Calculated properties

LuCuS2 in P3m1 / PBEsol / ρ: 6.71 g/cm^3 / energy relative to competing phases: -22 meV atom⁻¹
Co3GeSi2 in P6/mmm, #191, hydrogen interstitial (H_i) / r2SCAN / change in total magnetization of the cell upon insertion of one H atom: 0.00 μB
Ni5Ac in P6/mmm, #191, elements: metals / r2SCAN (remark: another defect is cheaper) / formation energy E_f of the most favorable swap defect between two different elements: 4.88 eV
Pd2NiY7H in Cmc2_1, #36 / r2SCAN / site magnetic moment (max.): 0.14 μB / magnetization: 0.14 T / Fermi-level spin polarization magnitude: 20 %
Bi25In27O in P1, #1 / r²SCAN+rVV10 / magnetization M: 0.00 μ_B/atom
SnAl2ZnAs4 in I-4, #82, hydrogen interstitial (H_i) / r²SCAN+rVV10 (remark: may include the filling of a band) / binding energy of a single interstitial H atom: -1.63 eV
Pd3AsSe2S3 in P2_12_12_1, #19 / r2SCAN / magnetization M: 0.00 μ_B/atom
ScBiO4 in Cmmm, #65 / r²SCAN+rVV10 / ρ: 6.89 g/cm^3 / energy relative to competing phases: 20 meV atom⁻¹ / cohesive energy of the solid: 5.23 eV/atom
TlVO3 (thallium metavanadate) in P2_1/m, #11 / r2SCAN / flatness of the minimum-surface-energy crystal shape: 1.41 / fraction of the Wulff shape covered by the predominant {hkl} family: 34 %
PbBaS2 in Amm2, #38, carriers: holes / HSE06 / HSE06 hole effective mass along the lightest direction: 0.33 m_e / largest principal hole effective mass (HSE06): 0.96 m_e / assured m*_DOS,h (HSE06): 0.55 m_e / hole Fermi surface complexity factor (HSE06): 1.6 / assured Nv*K* for holes (HSE06): 0.9 / smallest HSE06 direct gap between the top two valence bands near the band edge: 0.24 eV
Ge3Se4Br4 in P-42m, (310) surface / r²SCAN+rVV10 (remark: perhaps lowered by a distortion) / surface formation energy: 0.08 J m⁻²
In2Zr6Mg2Na2N3 in P-3m1, #164 / r2SCAN / magnetization M: 0.00 μ_B/atom
AlMn4V3 in Pmmm, #47 / r2SCAN / E_form: -0.29 eV/atom
AcNaS2 in R-3m, #166 / r²SCAN+rVV10 / stabilisation energy of the self-trapped hole relative to the delocalised hole: 0.20 eV / energy of the self-trapped hole level above the valence band maximum: 0.95 eV
ZnAl2SnN4 in I-4 / r2SCAN / rigidity modulus: 99 GPa / E-modulus: 252 GPa
elpasolite cesium silver bismuth bromide / r²SCAN+rVV10 / rigidity modulus: 11 GPa / E-modulus: 29 GPa; vs lab value: Young's modulus = 22.6 GPa